DFT results

La3IrNi2Sn3 in P-62m / TM (remark: doubtful: it includes the strain energy of another functional's geometry) / enthalpy of formation -0.74 eV atom⁻¹
Cd2Sn2PSb3 in C2, neutral Cd vacancy, 32-atom cell / r²SCAN / calculated E_gap (HOMO-LUMO) 0.000 eV
MgZrPdCu(110) in F-43m, 9.1 Å film / mBEEF (remark: doubtful: it includes the strain energy of another functional's geometry) / E_surf 1.40 J/m²
Ta3Nb5P8 in Amm2, W(Nb) defect (site 3 of 4), 1 in 10 / N12 / substitution energy E_sub 0.99 eV